Se vacancy plus one Cl atom near the interface of amorphous HfO2 on monolayer WSe2, d = 1.6 Å from interface 1 into ML WSe2 by HSE06+D3(BJ) (remark: one site in one model; not checked against measurements) => passivation reaction energy (negative = exothermic) with Cl2 molecules as the reservoir, EF at mid-gap of monolayer WSe2 -2.59 eV, passivation reaction energy (negative if exothermic) from HCl, releasing 1/2 H2 (Fermi level at mid-gap of monolayer WSe2) -1.61 eV